r2SCAN meta-GGA predicts that the kesterite-type Cu2ZnSiTe4(110) surface (remark: may be polar) has a surface formation energy of 0.42 J/m^2.

r2SCAN meta-GGA gives the Ag2InGaSe4(102) surface in I-4 a surface formation energy of 0.39 J/m^2.

r2SCAN meta-GGA gives the ZrNiGe2(112) surface in P4/nmm a surface formation energy of 1.62 J/m^2.

r2SCAN meta-GGA gives the Ga4GeSb2Te(110) surface in I-4 (alternative slab cut) a surface formation energy of 0.75 J/m^2.

r2SCAN meta-GGA gives the Ba7HfTa8O16N8(011) surface in Pmm2 a surface formation energy of 1.22 J/m^2.

r2SCAN meta-GGA gives the WMo7(111) surface in Im-3m a surface formation energy of 3.28 J/m^2.

r2SCAN meta-GGA gives the (0001) surface of VGe2 in P6222 a surface formation energy of 1.42 J/m^2.

DFT (PBEsol) predicts that the CaHf3N4(10-10) surface in P6_3/mmc has a surface formation energy of 1.99 J/m^2.